Task: estimate the r2SCAN ΔSCF on r2SCAN+rVV10 geometries result for a surface Mg atom (bonded to 5 O, and to N of the adsorbate; level with the adsorbate-free surface's top heavy atom) beside intact adsorbed aniline on bare MgO (100) substrate (areal coverage of 0.71 per square nanometer) (remark: its calibration, in a metal, may not carry over).
Answer: core-level Mg 2p3/2 binding energy (from the vacuum level of the adsorbate-free surface, calibrated to one measured line) 53.54 eV

Task: estimate the r2SCAN ΔSCF on r2SCAN+rVV10 geometries result for a Mg atom (bonded to 10 C) of gaseous bis(ethylcyclopentadienyl)magnesium (Mg(EtCp)2) (in the isolated-molecule limit) (remark: its lab check passed, but lacked some of these elements; its calibration, in a metal, may not carry over).
Answer: core-level Mg 2p3/2 binding energy (from the vacuum level, calibrated to one measured line) 56.35 eV